Computed values

zinc-blende CdTe (F-43m), F on Te's site; r²SCAN; E(+1/-1) - E$_{VBM}$: 1.08 eV
orthorhombic AgIn$_{2}$SbTe$_{2}$ (Cmc2$_{1}$), Sb monovacancy; DD-RSH-CAM; acceptor ionization energy (0/-1): 0.07 eV; E$_{CBM}$ - E(0/-1): 0.48 eV
Er2HfS5 (Pnma), Nb on Hf's site; DD-RSH-CAM (remark: 4f levels left out); E(+1/0) - E$_{VBM}$: 1.18 eV; donor ionization energy (+1/0): 0.99 eV; acceptor ionization energy (0/-1): 1.73 eV; E$_{CBM}$ - E(0/-1): 0.44 eV
tetragonal Ag$_{2}$InAlSe$_{4}$ (I-4), N substitutional on Se; HSE; acceptor ionization energy (0/-1): 0.27 eV; E$_{CBM}$ - E(0/-1): 1.33 eV
rhombohedral K$_{2}$LiAlH$_{6}$ (R-3m), K monovacancy, 6c lattice site at (0, 0, 0.29) in reduced coordinates; r2SCAN with HSE06 band edges (remark: further charges may be stable); acceptor ionization energy (0/-1): 0.61 eV; E$_{CBM}$ - E(0/-1): 3.08 eV
chekhovichite (Bi$_{2}$Te$_{2}$O$_{5}$(TeO$_{3}$)$_{2}$), native Bi interstitial; HSE (remark: further charges may be stable); E(+5/+4) - E$_{VBM}$: 0.72 eV; E$_{CBM}$ - E(+5/+4): 3.35 eV; E(+4/+3) - E$_{VBM}$: 0.94 eV; E$_{CBM}$ - E(+4/+3): 3.13 eV; E(+3/-1) - E$_{VBM}$: 2.34 eV; E$_{CBM}$ - E(+3/-1): 1.72 eV
low quartz (silicon dioxide), As substitutional on Si next to a Mg substitutional on Si; HSE (remark: the host may rearrange around As_Si–Mg_Si(+2); the host may rearrange around As_Si–Mg_Si(+1)); E(+2/+1) - E$_{VBM}$: 0.60 eV; E$_{CBM}$ - E(+2/+1): 7.18 eV
β-sodium tetrahydroborate (P4$_{2}$/nmc), Li at an interstitial site; r2SCAN with HSE06 band edges (remark: further charges may be stable); E(+1/0) - E$_{VBM}$: 6.33 eV; donor ionization energy (+1/0): 1.29 eV